Formula	Symmetry	Case	Functional	Remark	Result
YAuSn	P63mc	cell and coordinates from the r²SCAN meta-GGA	r²SCAN	-	ballistic conductance per unit area across the (0001) plane 0.0474 ×10¹⁵ S/m²; ballistic conductance per unit area across the (10-10) plane 0.0705 ×10¹⁵ S/m²; ballistic conductance per unit area across the (11-20) plane 0.0730 ×10¹⁵ S/m²; ballistic conductance per unit area across the (10-11) plane 0.0674 ×10¹⁵ S/m²
a-SiO2 after densification	-	one CH4 molecule, site of lowest insertion energy in one supercell, nearest atom of the unperturbed glass 2.97 Å from its center, tightest contact H–O 2.52 Å, thermal motion neglected	r2SCAN+rVV10	the glass is a bond-switching model	harmonic vibrational frequency of the guest's 13th highest mode with the glass atoms frozen 150 cm⁻¹; harmonic vibrational frequency of the guest's 14th highest mode with the glass atoms frozen 120 cm⁻¹